formula  symmetry  case  theory  remark  specific surface energy [J m⁻²]
Ca3PdAl3Ge2  P-62m, hexagonal  (10-10)-oriented surface, slab thickness = 12.0 Å  GGA-PBEsol  -  1.13
CoNiTe4  C2/m, monoclinic  (010)-oriented surface, slab thickness = 7.7 Å  r²SCAN  doubtful: it includes the strain energy of another functional's geometry  0.71
Ti2Ag  I4/mmm, tetragonal  (100)-oriented surface, slab thickness = 5.8 Å  PET-MAD-S 1.6 (machine-learned potential)  -  1.99
YCo2Ge2  P4/nmm, tetragonal  (100)-oriented surface, slab thickness = 4.0 Å  DFT-LDA  doubtful: it includes the strain energy of another functional's geometry  1.72
Pt5Al  C2/m, monoclinic  (110)-oriented surface, slab thickness = 10.9 Å  r2SCAN+SOC  doubtful: it includes the strain energy of another functional's geometry  1.93
RhNi3  I4/mmm  (100) surface, 7.1 Å film  HSE  doubtful: it includes the strain energy of another functional's geometry  1.67
MnHfSb2  P-3m1, trigonal  (10-10)-oriented surface, slab thickness = 10.3 Å  HSE  doubtful: it includes the strain energy of another functional's geometry  0.84
NbSn2  I4/mmm, tetragonal  (100)-oriented surface, slab thickness = 9.1 Å  r2SCAN+SOC  doubtful: it includes the strain energy of another functional's geometry  1.57